First-principles data

At the vdW-DF-cx level, a free-standing 2D crystal of I2Mg (-0.8% uniaxial strain in its plane, at right angles to a shortest lattice vector) shows a conduction band minimum below the vacuum level of 2.5 eV. According to HSE06 hybrid DFT, a free-standing 2D crystal of HfS2 has a conduction band minimum below the vacuum level of 4.9 eV. At the HSE06@PBE level, a free-standing 2D crystal of Hf2Se6Zr shows a conduction band minimum below the vacuum level of 4.6 eV. According to HSE06@PBE, a free-standing 2D crystal of GaIn3SSe3 (-2.4% biaxial strain in its plane) (remark: doubtful) has a conduction band minimum below the vacuum level of 3.5 eV. According to GGA-PBEsol, a free-standing 2D crystal of PtS4Sn (on the lattice of SnPtSe4) has a conduction band minimum below the vacuum level of 5.0 eV. According to PBE+U, a sheet of CdNi2Br6 has a conduction band minimum below the vacuum level of 4.4 eV. According to GGA-PBEsol, a free-standing 2D crystal of MoS4W (+1% biaxial strain in its plane) has a conduction band minimum below the vacuum level of 4.4 eV. According to GGA-PBE, a free-standing 2D crystal of MoS2 (on the lattice of MoSe2) has a conduction band minimum below the vacuum level of 4.9 eV. At the PBE+D3(BJ) level, a free-standing 2D crystal of IMgPZn (+3% uniaxial strain in its plane, at right angles to a shortest lattice vector, other dimensions held) (remark: doubtful) shows a conduction band minimum below the vacuum level of 2.2 eV. At the GGA-PBEsol level, a free-standing 2D crystal of SbScSeTe2 (-1.2% biaxial strain in its plane) (remark: doubtful) shows a conduction band minimum below the vacuum level of 4.8 eV. At the DFT-LDA level, a sheet of NaSbBr4 shows a conduction band minimum below the vacuum level of 5.0 eV. At the GGA-PBEsol level, a free-standing 2D crystal of PtSe2 (+0.75% biaxial strain in its plane) shows a conduction band minimum below the vacuum level of 4.4 eV. According to GGA-PBE, a free-standing 2D crystal of S8Sn2TiZr (+3% biaxial strain in its plane) has a conduction band minimum below the vacuum level of 6.3 eV. At the DFT-LDA level, a sheet of InS (on the lattice of InSe) shows a conduction band minimum below the vacuum level of 4.1 eV. At the GGA-PBEsol level, a free-standing 2D crystal of Pb2SSe (remark: doubtful) shows a conduction band minimum below the vacuum level of 3.1 eV. At the PBE0@PBE level, a free-standing 2D crystal of Bi2STe2 (+2% biaxial strain in its plane) shows a conduction band minimum below the vacuum level of 4.5 eV. At the GGA-PBEsol level, a sheet of HfS3 shows a conduction band minimum below the vacuum level of 4.9 eV. At the r2SCAN meta-GGA level, a free-standing 2D crystal of HfSSe (remark: doubtful) shows a conduction band minimum below the vacuum level of 4.9 eV. At the GGA-PBEsol level, a free-standing 2D crystal of GeSb4SnTe8 (+1% biaxial strain in its plane) shows a conduction band minimum below the vacuum level of 4.4 eV. According to GGA-PBEsol, a sheet of SnScSbTe4 (remark: doubtful) has a conduction band minimum below the vacuum level of 4.9 eV. At the PBE0@PBE level, a free-standing 2D crystal of GaIn5Se6 (+1.5% biaxial strain in its plane) shows a conduction band minimum below the vacuum level of 4.1 eV. According to HSE06@PBE, a free-standing 2D crystal of GeSb2Te4 (-1% uniaxial strain along a shortest lattice vector) has a conduction band minimum below the vacuum level of 3.9 eV. At the GGA-PBE level, a free-standing 2D crystal of Hf2S5Se3Zr2 (+3% biaxial strain in its plane) shows a conduction band minimum below the vacuum level of 5.1 eV. According to HSE06 hybrid DFT, a sheet of GeSnSe4 (remark: doubtful: the step to a band edge, which was taken from another method's bands, may not hold here) has a conduction band minimum below the vacuum level of 5.2 eV. According to GGA-PBE, a free-standing 2D crystal of Mo2SSe3 (remark: doubtful) has a conduction band minimum below the vacuum level of 4.1 eV. According to GGA-PBE, a free-standing 2D crystal of S3Se4Sn4Te (on the lattice of Zr4Se4TeS3) has a conduction band minimum below the vacuum level of 5.1 eV. According to HSE06 hybrid DFT, a free-standing 2D crystal of MoTe2 (-0.5% biaxial strain in its plane) has a conduction band minimum below the vacuum level of 3.5 eV. At the GGA-PBEsol level, a sheet of HfZrP2Cl2 (remark: doubtful) shows a conduction band minimum below the vacuum level of 4.6 eV. At the DFT-LDA level, a free-standing 2D crystal of AsBiSTe2 (remark: doubtful) shows a conduction band minimum below the vacuum level of 4.4 eV. At the GGA-PBEsol level, a sheet of SnSSe (remark: doubtful) shows a conduction band minimum below the vacuum level of 5.4 eV. At the HSE06@PBE level, a free-standing 2D crystal of S3Sb2 shows a conduction band minimum below the vacuum level of 4.0 eV. According to GGA-PBEsol, a sheet of WMoS2Se2 (+0.75% biaxial strain in its plane) has a conduction band minimum below the vacuum level of 4.0 eV.